First-principles data

Calculations on the Ca–C complex (Ca_Al–C_N) in wurtzite aluminum nitride (charge +1, spin 1/2, about Cs symmetry, nucleus: Al with 3 N at 1.87 Å and 1 C at 1.97 Å, 3.3 Å from the atom with the most spin) with PBEsol on HSE06 geometries (remark: this charge is never the stable one) yield a ²⁷Al quadrupolar coupling constant of 3.37 MHz and a N↑ − N↓ in the atom's Voronoi cell of 0.001 electrons.